DFT results

Li6Pt7Al16 (R-3m) | r2SCAN, for the best-conducting or the mean polarisation (remark: above a zero of ε1 at 2.32 eV that is too damped to count) | first plasmon energy Ep (best-conducting or mean polarisation): 19.40 eV
CsNb3S6 (P-31m) | r2SCAN, for the best-conducting or the mean polarisation | first plasmon energy Ep (best-conducting or mean polarisation): 2.30 eV
PtAlSi (Pnma) | r2SCAN, for the best-conducting or the mean polarisation | first plasmon energy Ep (best-conducting or mean polarisation): 20.15 eV
MgPdSi (F-43m) | r2SCAN, for the best-conducting or the mean polarisation | first plasmon energy Ep (best-conducting or mean polarisation): 3.00 eV
ThC2 (I4/mmm) | r2SCAN, for the best-conducting or the mean polarisation | first plasmon energy Ep (best-conducting or mean polarisation): 3.20 eV
Li2Pt2ZnGe2 (Pmm2), wavelength: 633, thickness: 10 | PBEsol, for the best-conducting or the mean polarisation (remark: above a zero of ε1 at 2.67 eV that is too damped to count) | first plasmon energy Ep (best-conducting or mean polarisation): 14.72 eV
CaCu3Zn2 (P6/mmm) | r2SCAN, for the best-conducting or the mean polarisation (remark: above a zero of ε1 at 8.22 eV that is too damped to count) | first plasmon energy Ep (best-conducting or mean polarisation): 11.70 eV
MgPd5In3Si (R3m), wavelength: 800, thickness: 10 | PBEsol, for the best-conducting or the mean polarisation (remark: above a zero of ε1 at 2.47 eV that is too damped to count) | first plasmon energy Ep (best-conducting or mean polarisation): 12.03 eV
CaPd2CuAs (P4/nmm) | r2SCAN+rVV10, for the best-conducting or the mean polarisation | first plasmon energy Ep (best-conducting or mean polarisation): 13.21 eV
Ca3NiPd (C2/m) | r2SCAN, for the best-conducting or the mean polarisation | first plasmon energy Ep (best-conducting or mean polarisation): 7.15 eV
PdAs (Fm-3m) | r2SCAN, for the best-conducting or the mean polarisation (remark: above a zero of ε1 at 4.05 eV that is too damped to count) | first plasmon energy Ep (best-conducting or mean polarisation): 8.32 eV
Zr4P3Te (P6_3/mmc) | r2SCAN, for the best-conducting or the mean polarisation (remark: above a zero of ε1 at 0.46 eV that is too damped to count) | first plasmon energy Ep (best-conducting or mean polarisation): 18.78 eV
ScPdGe (Pnma) | r2SCAN, for the best-conducting or the mean polarisation | first plasmon energy Ep (best-conducting or mean polarisation): 15.69 eV
CaInAl (P6_3mc) | r2SCAN, for the best-conducting or the mean polarisation (remark: above a zero of ε1 at 0.53 eV that is too damped to count) | first plasmon energy Ep (best-conducting or mean polarisation): 12.18 eV
BaIn6Sb2 (P4/mmm) | r2SCAN, for the best-conducting or the mean polarisation | first plasmon energy Ep (best-conducting or mean polarisation): 11.22 eV
HP-LaPtSn, wavelength: 633, thickness: 10 | r2SCAN, for the best-conducting or the mean polarisation | first plasmon energy Ep (best-conducting or mean polarisation): 13.48 eV